Calculated properties

Crystal; Symmetry; System; Functional; Remark; Substitution energy E_sub [eV]
orthorhombic ZrW2O8; Pmn2_1, orthorhombic; Zr-site La, 1-in-4 replacement; r2SCAN+rVV10; -; 2.99
monoclinic Ga4NP2As; Cm, monoclinic; P-site Si (site 2 of 4), 1-in-12 replacement; DFT-PBEsol; -; 1.58
Sr3GeN3; R-3; P substituting for Ge, 1 in 6; DFT-PBEsol; doubtful: the cell isn't fully relaxed; -1.54
Cs3PtH5; P4/mbm; Rb substituting for Cs (14-fold site), 1 in 12; DFT (LDA); doubtful: it includes the strain energy of another functional's geometry; 0.20
hexagonal Ni3In; P6_3/mmc, hexagonal; In-site Ta, 1-in-6 replacement; PET-OMat-S (machine-learned potential); -; -1.29
orthorhombic In2BiSe4; Imma, orthorhombic; In-site Ge (6-fold site), 1-in-8 replacement; DFT (r2SCAN); -; 0.83
tetragonal MgRh2Pt; P4/mmm, tetragonal; Mg-site Ca, 1-in-8 replacement; r2SCAN+SOC; -; 0.53
tetragonal Ba4PtPd2; I-42d, tetragonal; Pt-site Al, 1-in-4 replacement; DFT-PBEsol; -; 1.83
tetragonal Yb2CdS4; I4_1/amd, tetragonal; Cd-site In, 1-in-4 replacement; vdW-DF2; -; 0.62
monoclinic Sc3Pt2Al; C2/m, monoclinic; Al-site Ga, 1-in-6 replacement; PET-MAD-S 1.6 (machine-learned potential); -; -0.23
orthorhombic NbCo3Ni3Al; Amm2, orthorhombic; Al-site Ge, 1-in-4 replacement; r2SCAN+rVV10; -; 0.91
Sn3PtS4Se4; Pm; Bi substituting for Sn (next to 3 S and 3 Se), 1 in 6; optB88-vdW; doubtful: it includes the strain energy of another functional's geometry; 1.24
tetragonal ScGeO; P4/nmm, tetragonal; O-site Cl, 1-in-8 replacement; MACE-MPA-0 (machine-learned potential); -; 4.45
triclinic Pb7S2Se3Te2; P-1, triclinic; Se-site Sb (site 1 of 2), 1-in-6 replacement; MACE-MPA-0 (machine-learned potential); -; 1.55
Ga2S2Te; I41md; Mn substituting for Ga, 1 in 12; DFT (r2SCAN); -; 0.53
tetragonal zircon BiVO4; -; vanadium-site Al, 1-in-6 replacement; BEEF-vdW; -; 3.62